Simulation summary

r2SCAN+rVV10, against HSE06's band edges run on NaGaBr4 (space group Pnma), interstitial H finished: trap depth of the deepest defect level, relative to the nearest band edge = 2.09 eV, depth of the donor charge transition level from the CBM = 2.09 eV, EA − EV = 2.69 eV, formation energy of interstitial H⁺ with the Fermi level at the valence band maximum = -0.39 eV
DFT (r2SCAN) run on intermetallic PaAl3 (space group P6_3/mmc) finished: total magnetic moment per atom = 0.00 μB/atom
DFT (r2SCAN) run on titanium nickel germanide TiNi6Ge (space group P4/mmm), (1 1 2) slab, spin-unpolarized finished: surface energy = 2.13 J/m²
DFT (r2SCAN) run on intermetallic Ba3PdZn2 (space group C2/m), (4 0 -1) slab finished: surface energy = 0.36 J/m²